With r2SCAN+rVV10, we obtain for bis(ethylcyclopentadienyl)ruthenium adsorbed on a full inhibitor layer of methoxytrimethylsilane (bound by SiMe3(OMe) → SiC4H11O* + ½ H2; 2.5 per nm²), less one molecule per cell, on clean ruthenium (0001) surface (1.57 nm² cell) a shortest distance from the molecule's C to the surface's Ru of 2.65 Å, a height of the precursor's Ru above the undisturbed layer's top heavy atom of 0.2 Å and a net Bader charge of the adsorbed molecule of 0.01 e.